ruthenium at a Σ5 coincidence-site-lattice symmetric tilt boundary in fcc Ir, (210) plane and [001] tilt axis, substitutional (Ir replaced), solute loading 3.03 atoms per nm² / r2SCAN meta-GGA (remark: the solute's site lies off the boundary plane) / d_min(Ru-Ir) 2.59 angstrom / Ru solute Bader net charge 0.39 e / additional expansion perpendicular to the boundary plane vs. the clean boundary -0.02 angstrom
hcp Ru(0001)/fcc Ir(111) interface, the lowest in energy of 3 small samples, listed from the bottom up, strained by up to 0.3%, close-packed rows parallel, with about 50% of the atoms exchanged at random between the two interfacial planes / r2SCAN meta-GGA (remark: the mixing is imposed, and needn't be stable) / smallest nearest-neighbour Ru–Ir separation between the lower ruthenium and upper iridium crystals 2.65 angstrom